Calculated properties

Task: estimate the PBE result for neutral Li at an interstitial site (Li_i) in zinc-blende Sn0.5Ge0.5 (32-atom cell).
Answer: D(E) averaged from about 0.4 eV below to about 0.4 eV above EF 0.130 states/eV per atom

Task: estimate the PBE result for the (010) surface of monoclinic ZrO2 (space group P21/c) (7.8 Å film) (remark: doubtful: it includes the strain energy of another functional's geometry).
Answer: surface formation energy 2.40 J/m2
As measured, ZrO2 (monoclinic, P21/c) has a mean surface energy of 2.9 J/m² (surface enthalpy, hydrated surface, averaged over facets, calorimetry on nanoparticles).

Task: estimate the PBEsol result for a sheet of BiSbTe3.
Answer: CBM depth below vacuum 4.35 eV

Q: What does PBEsol give for the (010) face of titanium vanadium silicide (TiVSi4) (space group Amm2) (8.7 Å film)?
A: The D(E) averaged from about 0.2 eV below to about 0.2 eV above EF is 0.594 states/eV per atom.